Formula; Space group; Theory; Result
NaPt3B2; P6/mmm; r2SCAN, for the best-conducting or the mean polarisation; energy of the lowest plasmon for the best-conducting or the mean polarisation 16.26 eV
MgZnSn; F-43m; GGA-PBE; energy of formation -0.1 eV/atom
WOSCl₆; C2; r2SCAN+rVV10; energy of formation -1.0 eV/atom
YBiTe; P4/nmm; r2SCAN, for the best-conducting or the mean polarisation; energy of the lowest plasmon for the best-conducting or the mean polarisation 15.97 eV
Tl₂BaO₄; Pnma; r2SCAN, averaged at 300 K; mean hole mass 3.78 mₑ
LiNbS₂; R3m; r2SCAN+rVV10, averaged at 300 K; mean hole mass 0.59 mₑ
Ge₄Ir₆As₄S₉; Cmc2₁; r²SCAN; energy of formation -0.6 eV/atom
GeB₂O₃(OH)₂; Cm; r²SCAN; energy of formation -1.8 eV/atom